Computed values

| Compound | Space group | System | Method | Remark | Energy relative to the I-4 order [meV/atom] |
|---|---|---|---|---|---|
| Ag2GaBSe4 | I-42m, #121 | - | SevenNet-0 (machine-learned potential) | - | 25.85 |
| AgBiSiSe4 | C2, #5 | C2 ordering | r²SCAN | - | 10.86 |
| LiGaSnSe4 | Aem2, #39 | - | r2SCANh | doubtful: it includes the strain energy of another functional's geometry | 51.58 |